First-principles data

ZrVF6 (P4/mmm) / r2SCAN+U / magnetic moment: 0.00 μB/atom
SmMoO3 (Pnma) / DFT (r2SCAN) (remark: 4f levels left out) / calculated least direct gap: 1.40 eV
LiEu2CuSb2 (P-3m1) / DFT (r2SCAN) / shear modulus: 35.1 GPa / Young's modulus: 84 GPa
Zn2Fe9GaO16 (Pm) / r2SCAN+U / magnetic moment: 1.25 μB/atom
Cs4Pb5 (I4) / DFT (r2SCAN) / volume: 52.1 Å³/atom
Sr3P4 (Fdd2) / DD-r2SCANH with spin-orbit coupling / excess of the least direct gap over the band gap by DD-r2SCANH: 0.18 eV
KAgPdBr6 (R3) / hybrid DFT (HSE06) / calculated least direct gap: 1.58 eV
Cu4V2O9 (P-1) / DFT (r2SCAN) / volume: 13.2 Å³/atom
Be2MnO4 (C2/m) / r2SCAN+U / lead of parallel spins over the best other order: -2 meV per magnetic atom
Li2FeVO4 (Cm) / DFT (r2SCAN) / largest atomic moment: 3.70 μB / lead of parallel spins over the best other order: -146 meV per magnetic atom
CsCoBr3 (P63/mmc) / r2SCAN+rVV10 / volume: 30.1 Å³/atom
Li5BiI4 (C2/m) / r2SCAN+D4 / magnetic moment: 0.00 μB/atom